{"formula": "aluminum nitride AlN", "case": "N_{i}–N_{i} pair, charge +1, spin 1/2, about C1 symmetry, nucleus: N with 1 N at 1.39 Å and 3 Al at 1.88 to 1.97 Å, 2.38 Å from the atom with the most spin", "xc": "r2SCAN on HSE06 geometries", "quadrupolar coupling constant CQ for nitrogen-14 [MHz]": 5.29, "integrated spin magnetization in the atom's Voronoi volume [electrons]": 0.058}
{"formula": "BN", "sg": "F-43m", "case": "Mn on B's site, charge +2, spin 1, about Td symmetry, nucleus: N with 3 B at 1.58 Å and 1 Mn at 1.73 Å, 1.73 Å from the atom with the most spin, mean of 4 alike", "xc": "r2SCAN on HSE06 geometries", "quadrupolar coupling constant CQ for nitrogen-14 [MHz]": 0.95, "integrated spin magnetization in the atom's Voronoi volume [electrons]": -0.022}